{"compound": "Ti3SiC", "space_group": "Cmcm", "method": "PBEsol+DMFT at 600 K with a fixed double counting, paramagnetic", "DMFT bandgap Eg in the PM phase [eV]": 0.0, "mass enhancement m*/m from DFT+DMFT": 1.16, "linear specific-heat coefficient γ (DMFT, per f.u.) [mJ/(mol K²)]": 9.1, "maximum instantaneous local moment along a single axis (DMFT) [Bohr magnetons]": 1.60, "largest long-lived local moment of the paramagnet along a single axis from dynamical mean-field theory [Bohr magnetons]": 0.11}
{"compound": "LaMoN3", "space_group": "Pna2_1, no. 33", "system": "(100) face", "method": "r²SCAN", "surface energy γ [J/m²]": 0.8}
{"compound": "RhSiSe3Cl", "space_group": "Cm", "method": "r²SCAN+rVV10", "formation energy [eV/atom]": -0.7}
{"compound": "Y2GaP3", "space_group": "Imm2, no. 44", "method": "r²SCAN+rVV10", "remark": "the magnetic order is undecided", "net spin moment [μB/atom]": 0.0}
{"compound": "Ba3Sb2O8", "space_group": "R-3m", "method": "HSE06", "weight fraction released as O2 in the first step [%]": 2.0}
{"compound": "Al2RuO5", "space_group": "Pnnm, no. 58", "method": "r²SCAN", "remark": "the magnetic order is undecided", "maximum atomic magnetic moment μ_max [Bohr magnetons]": 0.57, "volume magnetization μ0M [T]": 0.13, "min(E_non-FM) − EFM [meV per magnetic atom]": -3}
{"compound": "ZrRu2O5", "space_group": "Pnma, no. 62", "method": "r²SCAN", "density [g/cm³]": 7.41, "energy relative to competing phases [meV atom⁻¹]": 100, "cohesive energy [eV/atom]": 6.04}
{"compound": "La3Rh2Ge4", "space_group": "C2/m, no. 12", "system": "(100) face", "method": "r²SCAN", "E_vac − EF [eV]": 2.3}